Computed values

compound & space group & system & method & result & measured \\
\hline
trigonal W$_{2}$SnS$_{6}$ & P3m1, #156 & - & PBE+D3(BJ) & lattice parameter along the a axis 3.293 angstrom; unit cell dimension c 18.00 angstrom; density 6.667 g/cm3; average nearest-neighbor distance 2.466 angstrom & - \\
monoclinic Zr$_{6}$C$_{5}$N & C2/m, #12 & at the lattice parameters of Ti$_{6}$C$_{5}$N & LDA & average nearest-neighbor distance 2.116 angstrom; mean Zr-site bond distance (CN = 6) 2.123 angstrom & - \\
IrMn & P4/mmm & +3% uniaxial strain along [110] & GGA-PBEsol & electronic density of states near the Fermi level (within about 0.2 eV) 0.978 states/eV per atom; Fermi-surface average of v$_{F}$ 4.863 10⁵ m/s; spin polarisation near the Fermi level 14.24 % & - \\
tetragonal Zr$_{2}$N$_{2}$O & I4/mmm, #139 & - & r²SCAN & volume 17.8 Å³ per atom & - \\
CuPt-ordered In$_{0.5}$Ga$_{0.5}$Sb & - & (11-20) biaxial strain, ε = +2% & GGA-PBEsol & unit cell dimension c 22.38 angstrom; density 5.478 g/cm3; average nearest-neighbor distance 2.718 angstrom; shortest Sb–X distance (X in the first shell) 2.681 angstrom; distance from antimony to the furthest atom in its first coordination sphere 2.858 angstrom; lattice strain perpendicular to the (11-20) planes -1.255 % & - \\
tetragonal Pb$_{2}$HfSnO$_{6}$ & P4/mmm, #123 & at a pressure of 4 GPa & GGA-PBEsol & relative change in volume ΔV/V$_{0}$ -2.176 % & - \\
rhombohedral InGaAsSb & R3m, #160 & at the lattice parameters of InAlAsSb & GGA-PBE & electronic density of states near the Fermi level (within about 0.2 eV) 0.104 states/eV per atom & - \\
B2 MgGd & Pm-3m, #221 & - & MACE-MPA-0 (machine-learned potential) & compression modulus 40 GPa & - \\
VW3 & Cmmm & - & GGA-PBE & volume 15.5 Å³ per atom & - \\
α-cesium lead trichloride & - & - & GW (G0W0@PBE) & calculated lowest direct bandgap 3.141 eV & - \\
CsCl-type MnRh & - & - & GGA-PBEsol & E$_{f}$ -0.06 eV/atom & - \\
tetragonal CdMnTe$_{2}$ & P4/mmm, #123 & at the lattice parameters of CdZnTe$_{2}$ & GGA-PBEsol & magnetic moment 1.17 μB per atom & - \\
orthorhombic ordered Sn$_{0.1}$Si$_{0.9}$ & Imm2, #44 & - & GFN1-xTB (tight binding) & lowest optical phonon frequency at Γ (imaginary shown as negative) 61.44 1/cm & - \\
trigonal TiMo$_{4}$Cr$_{3}$N$_{8}$ & P3m1, #156 & (0001) in-plane biaxial strain of -4.5%, no out-of-plane cell relaxation & r²SCAN & average nearest-neighbor distance 2.038 angstrom; shortest Ti–X distance (X in the first shell) 2.072 angstrom; distance from titanium to the furthest atom in its first coordination sphere 2.079 angstrom & - \\
hexagonal Sn$_{2}$InN & P6$_{3}$/mmc, #194 & - & MACE-MPA-0 (machine-learned potential) & volume 21.8 Å³ per atom & - \\
coloradoite (mercuric telluride) & - & - & Stillinger-Weber (force field) & compression modulus 42 GPa & bulk modulus = 45.5 GPa \\